Computed values

Q: What does PBEsol give for a neutral missing Se atom in trigonal Na2SeO3 (space group P321) (36-atom host supercell)?
A: The average outward breathing displacement of the defect's nearest neighbours is -0.433 Å and the maximum host-atom displacement Δr_max is 1.077 Å.

Q: What does PBE give for a neutral Rh vacancy in MnRh2O4 (space group Fd-3m) (28-atom cell, from the pure elements) (remark: doubtful: it includes the strain energy of another functional's geometry)?
A: The E_form is 0.1 eV.

Task: estimate the MACE-MPA-0 (machine-learned potential) result for a neutral H interstitial in tetragonal HfTiO4 (space group P-421m) (vs. pure elements, 24 atoms/cell).
Answer: E_form -0.5 eV

Task: estimate the rVV10 result for the (010) surface of CrWB2 (space group Amm2) (4.5 Å film) (remark: doubtful: it includes the strain energy of another functional's geometry).
Answer: specific surface energy 4.1 J/m^2